Simulation summary

When Ba₄Nb₁₄O₂₃(100) (Cmmm) (outermost layer Ba₂Nb₃O₈, subsurface Nb₈O₇) is calculated with r²SCAN, the work function is 2.1 eV.